Within PET-OMat-S (machine-learned potential), AlAuS₂ (space group P4₂/m, No. 84) (remark: without LO-TO splitting) is found to have a highest optical phonon frequency at Γ of 490 cm^-1. ordered In₁.₅Ga₀.₅PBi (space group Amm2, No. 38) was studied in MACE-MPA-0 (machine-learned potential) (remark: without LO-TO splitting), where its highest optical phonon frequency at Γ equals 278 cm^-1. U2RhMg8 (space group P4/mmm) was studied in PET-OMat-S (machine-learned potential) (remark: without LO-TO splitting), where its highest optical phonon frequency at Γ equals 284 cm^-1. Within LDA, LiMgPdSn-type CoCrFeGe (remark: without LO-TO splitting) is found to have a highest optical phonon frequency at Γ of 259 cm^-1. Ba3Mg2Cu2As4 (space group P-3m1) was studied in SevenNet-l3i5 (machine-learned potential) (remark: without LO-TO splitting), where its highest optical phonon frequency at Γ equals 219 cm^-1. Within rVV10, C₂₈H₁₂F₄N₄O₂S₂ (space group P-1, No. 2) (at 4 GPa) (remark: without LO-TO splitting) is found to have a highest optical phonon frequency at Γ of 3155 cm^-1. Within PET-OMat-S (machine-learned potential), GePd₄ (space group P-1, No. 2) (remark: without LO-TO splitting) is found to have a highest optical phonon frequency at Γ of 223 cm^-1. Within MACE-MPA-0 (machine-learned potential), Co₂TaV (space group P2₁/m, No. 11) (remark: without LO-TO splitting) is found to have a highest optical phonon frequency at Γ of 210 cm^-1. HfFeIr2 (space group P4/mmm) was studied in MACE-MPA-0 (machine-learned potential) (remark: without LO-TO splitting), where its highest optical phonon frequency at Γ equals 199 cm^-1. Within PET-OMat-S (machine-learned potential), Ni6CuAgGa4 (space group I4/mmm) (remark: doubtful: it relaxed to a cell whose proportions differ from the given one's by over 8%; without LO-TO splitting) is found to have a highest optical phonon frequency at Γ of 250 cm^-1. Within PET-OMAD-S (machine-learned potential), PdPtSi (space group F-43m, No. 216) (remark: without LO-TO splitting) is found to have a highest optical phonon frequency at Γ of 326 cm^-1. Ta4Nb3 (space group P6/mmm) was studied in PET-MAD-S 1.6 (machine-learned potential) (remark: without LO-TO splitting), where its highest optical phonon frequency at Γ equals 304 cm^-1. Within PBEsol, CaZnCdSO6 (space group R3) (remark: without LO-TO splitting) is found to have a highest optical phonon frequency at Γ of 763 cm^-1. AuCr₃ (space group Cmmm, No. 65) was studied in HSE06 (remark: not the ground state; doubtful; without LO-TO splitting), where its highest optical phonon frequency at Γ equals 300 cm^-1. Within SevenNet-0 (machine-learned potential), NbIr2Cu3Al2 (space group P3m1) (remark: without LO-TO splitting) is found to have a highest optical phonon frequency at Γ of 352 cm^-1. Within GFN1-xTB (tight binding), ordered Ga₀.₅Al₀.₅As₀.₇₅Sb₀.₂₅ (space group P3m1, No. 156) (remark: without LO-TO splitting) is found to have a highest optical phonon frequency at Γ of 340 cm^-1.